Calculated properties

Crystal, Symmetry, Case, Method, Theoretical E_LUMO − E_HOMO [eV], net spin magnetization integrated over the cell [μ_B], Largest local spin magnetic moment μ_spin [μ_B]
CaP2O4H4, C2/c, "point defect V_H^0 (site 1 of 2), 66-atom simulation cell", HSE06+D3(BJ), 2.963, 1, 0.124